When the nearest metal to an H on metal at an O vacancy holding one H (charge +1) in a-InGaZnO4 obtained at a quenching rate of 3 K ps⁻¹ is calculated with r2SCAN (remark: such values missed their lab check; a learned potential made the glass; some sites include a lasting rearrangement of the glass), the zinc-67 quadrupolar coupling magnitude C_Q averaged across 7 sites where the atom is zinc is 22.2 MHz, the lowest absolute value of C_Q(⁶⁷Zn) across 7 Zn-occupied sites is 9.8 MHz, the 7-site maximum of the magnitude of C_Q = eQV_zz/h for Zn-67 where the atom in question is Zn is 29.7 MHz and the standard deviation (1σ) of the magnitude of the ⁶⁷Zn quadrupolar coupling constant C_Q over 7 Zn sites is 6.9 MHz.